- BaSr3CaZn (I4/mmm): GGA-PBEsol formation energy per atom -0.05 eV atom⁻¹
- Mg5VO6 (C2/m, #12): r2SCAN+D3(BJ)-ATM (remark: doubtful: it includes the strain energy of another functional's geometry) formation energy per atom -2.88 eV atom⁻¹
- GeSi5 (Pmn21): HSE formation energy per atom 0.01 eV atom⁻¹
- InAlBSb3 (Cm, #8): SevenNet-l3i5 (machine-learned potential) formation energy per atom 0.16 eV atom⁻¹
- In3PSb2 (Cm, #8): r²SCAN formation energy per atom -0.25 eV atom⁻¹
- LaY3S6 (P21/m): GGA-PBEsol formation energy per atom -2.19 eV atom⁻¹
- Sc2HfGa (P4/mmm, #123): r²SCAN formation energy per atom -0.33 eV atom⁻¹
- Rb2LiAs (Cmcm, #63): rMS-RPBEl (remark: doubtful: it includes the strain energy of another functional's geometry) formation energy per atom -0.38 eV atom⁻¹
- ZrTi5BSb2 (Amm2, #38): r²SCAN formation energy per atom -0.63 eV atom⁻¹
- ZrTi4Ir (C2/m, #12): HSE (remark: doubtful: it includes the strain energy of another functional's geometry) formation energy per atom -0.41 eV atom⁻¹
- Ni9Si2Sb (P4/mmm, #123): r²SCAN formation energy per atom -0.31 eV atom⁻¹
- Mo2Co3RhCu2 (C222, #21): r²SCAN formation energy per atom 0.14 eV atom⁻¹
- WMoC2 (Imm2, #44): PET-MAD-S 1.6 (machine-learned potential) formation energy per atom -0.21 eV atom⁻¹
- Ti4C3Sb (P6_3/mmc, #194): r²SCAN formation energy per atom -0.93 eV atom⁻¹
- Pt5Ga3 (Pbam, #55): r2SCAN+rVV10 (remark: doubtful: it includes the strain energy of another functional's geometry) formation energy per atom -0.60 eV atom⁻¹
- Sc3ZnN (R-3c): optB88-vdW (remark: doubtful: it includes the strain energy of another functional's geometry) formation energy per atom -1.21 eV atom⁻¹